DFT results

| Compound | Symmetry | Method | Magnetic moment [μB/atom] |
|---|---|---|---|
| POCl2F | C2/m | r2SCAN+rVV10 | 0.0 |
| cubic perovskite CsGeBr3 | - | r²SCAN | 0.0 |